Crystal & System & Theory & Remark & Areal density of contacts from the film's Sc to the electrode's Hf [per nm²] & Shortest length of contacts from the film's Sc to the electrode's Hf [Å] & Mean length of contacts from the film's Sc to the electrode's Hf [Å] \\
\hline
capacitor at V = 0 (film: wurtzite Ga$_{0.67}$Sc$_{0.33}$N (0001), both electrodes: HfN (111) with N termination) & 8-cation-layer film, minority cations ordered in zigzag chains, rocksalt HfN electrodes strained to the film lattice, monodomain with sharp interfaces, at the contact where P points away from the electrode & r²SCAN+rVV10 & not checked against measurements; an electrode reconstructed & 7.0 & 3.38 & 3.38 \\